## tripotassium phosphide (K3P) (space group Fm-3m)
WC results
average volume per atom: 30.1 A^3/atom

## Cu1 Ga1 Ni1 (space group P3m1)
GGA-PBEsol results
C13: 109.5 GPa
C33: 281.7 GPa
C44: 49.27 GPa
Drude plasma energy ħω_p averaged over directions: 5.893 eV
Drude plasma frequency for light polarized in the basal plane: 5.540 eV
c-axis Drude plasma frequency: 6.541 eV